We ran DD-r2SCANH on triclinic KLiP<sub>2</sub>S<sub>6</sub> in P1, no. 1 and found that its E<sub>g</sub>^dir − E<sub>g</sub> (DD-r2SCANH) is 0.10 eV.
We ran DD-r2SCANH with spin-orbit coupling on orthorhombic Pb(OH)<sub>2</sub> in Pna2<sub>1</sub>, no. 33 and found that its E<sub>g</sub>^dir − E<sub>g</sub> (DD-r2SCANH) is 0.00 eV.
We ran DD-r2SCANH with spin-orbit coupling on triclinic RbP<sub>3</sub>O<sub>8</sub> in P1, no. 1 and found that its E<sub>g</sub>^dir − E<sub>g</sub> (DD-r2SCANH) is 0.09 eV.
When KCu2TaSe4 in Ama2 is calculated with DD-r2SCANH with spin-orbit coupling, the E<sub>g</sub>^dir − E<sub>g</sub> (DD-r2SCANH) is 0.03 eV.
We ran DD-r2SCANH with spin-orbit coupling on triclinic Ra(PF<sub>6</sub>)<sub>2</sub> in P-1, no. 2 and found that its E<sub>g</sub>^dir − E<sub>g</sub> (DD-r2SCANH) is 0.00 eV.
We ran DD-r2SCANH with spin-orbit coupling on orthorhombic Sr<sub>2</sub>NiH<sub>4</sub> in Pnma, no. 62 and found that its E<sub>g</sub>^dir − E<sub>g</sub> (DD-r2SCANH) is 0.17 eV.
We ran DD-r2SCANH with spin-orbit coupling on monoclinic CsReO<sub>2</sub>F<sub>4</sub> in Cm, no. 8 and found that its E<sub>g</sub>^dir − E<sub>g</sub> (DD-r2SCANH) is 0.02 eV.
When tetragonal YOI in P4/nmm, no. 129 is calculated with DD-r2SCANH with spin-orbit coupling, the E<sub>g</sub>^dir − E<sub>g</sub> (DD-r2SCANH) is 0.19 eV.
When monoclinic Na(HF)<sub>2</sub>F·H<sub>2</sub>O in Cc, no. 9 is calculated with DD-r2SCANH, the E<sub>g</sub>^dir − E<sub>g</sub> (DD-r2SCANH) is 0.00 eV.
We ran DD-r2SCANH on triclinic NaLi<sub>5</sub>(CO<sub>3</sub>)<sub>3</sub> in P1, no. 1 and found that its E<sub>g</sub>^dir − E<sub>g</sub> (DD-r2SCANH) is 0.01 eV.
When Cs3AcV2O8 in P-3m1 is calculated with DD-r2SCANH with spin-orbit coupling, the E<sub>g</sub>^dir − E<sub>g</sub> (DD-r2SCANH) is 0.00 eV.
When Ca2YNbO6 in R3 is calculated with DD-r2SCANH with spin-orbit coupling, the E<sub>g</sub>^dir − E<sub>g</sub> (DD-r2SCANH) is 0.07 eV.